Computed values

With GGA-PBEsol, we obtain for Gd-substituted wurtzite GaN (16.7% cation-site substitution) ((0001) thin film under +2% biaxial strain, one quasirandom Ga40Gd8N48 supercell) (remark: not checked against measurements) an a-axis length of 3.359 Å and a c-axis length of 5.187 Å. Calculations on the fluorine–boron complex (F_i–B_Si) in quartz (O2Si) [P3_221] (charge -1, C1 symmetry, atom: the defect's B, with 3 O as neighbours) with r2SCAN meta-GGA yield a maximum eigenvalue of the atom's 3×3 on-site Hessian block (all other atoms frozen) of 52.2 eV/Å², a middle eigenvalue of the on-site force-constant matrix with all other atoms held fixed of 51.2 eV/Å² and a smallest eigenvalue of the on-site force-constant matrix with all other atoms held fixed of 12.5 eV/Å². Calculations on a beryllium dopant on an indium site (Be_In) in bixbyite In2O3 [Ia-3] (In site in a shell of 6 O, mean radius 2.19 Å, charge states 0 and -1 with net moments of 1 μB and 0 μB respectively) with DD-r2SCAN (remark: the same atoms are lower as another defect; such barriers missed their lab check, and real ones can be far lower) yield a classical electron capture barrier at charge 0 from the configuration coordinate diagram of 0.07 eV and a Marcus barrier height for electron trapping at the defect with charge 0 of 0.09 eV. Calculations on a C dangling bond (backed by three Si) with added NH2 near the interface of SiO2 on the polar faces of 4H-SiC (0.9 Å into the 4H-SiC from interface 2, the C face, (000-1), of 4H-SiC against SiO2) with HSE06 hybrid DFT (remark: one site in one model) yield a net spin polarization N↑ − N↓ in charge state +2 of 0.00 μ_B. With ωB97M-V//r2SCAN+rVV10, we obtain for the ligand transfer F* + Hacac → acac* + HF, which hands acac to the added Zr atom (originally bonded to 6 F) on β-ZrF4(100) with one added ZrF4 unit (1.54 nm² cell) (remark: r2SCAN+rVV10 missed its lab check on barriers; a higher saddle may lie on the way; a lower path may exist; a surface atom is also pulled from its site; the barrier may be largely the molecule's release from another site; the saddle may be that of another motion) a ΔE‡ relative to the adsorbed state of 0.61 eV, a relative energy of the transition state, with the separated reactants as zero of -1.08 eV, a transition-state energy relative to the adsorbed products of 0.31 eV and an effective barrier including desorption, defined as the largest rise from any state to a later state of 1.03 eV. With r2SCAN + transition-state theory, we obtain for an O vacancy in amorphous In-Ga-Zn oxide (In:Ga:Zn = 1:2:1) (171-atom sample no. 8) (remark: a learned potential made the glass; not checked against measurements; corrected for the glass's own relaxation) an Arrhenius activation energy of the defect diffusivity (q = +2, 100–400 °C) of 1.34 eV and a base-10 logarithm of the diffusivity prefactor D0 in cm²/s in the +2 charge state, 100–400 °C of -1.5. Calculations on Ti(cyclo[CCHCHCHCHCH])(C6H6) adsorbed on Al-terminated Al3Ti(110) with RPBE//rev-vdW-DF2 (remark: the same calculation in rev-vdW-DF2 missed its lab check) yield a formation energy referenced to solid Ti and gas-phase CH4 and H2 of 14.66 eV. Calculations on an iridium dopant on a gallium site (Ir_Ga) in GaInO4Zn [P2/m] (ordered-cation model, N↑ − N↓ equivalent to 1 μB at q = +1 and 2 μB at q = 0) with DD-r2SCAN + one-dimensional multiphonon theory with HSE06 coupling (remark: a lower electronic state was found; other routes probably dominate; depends on where the coupling is taken; such values missed their lab check badly, and real capture can be far faster) yield a hole capture cross-section σp at 300 K via direct multiphonon emission, defect charge q = 0 before capture of 1.4e-21 cm².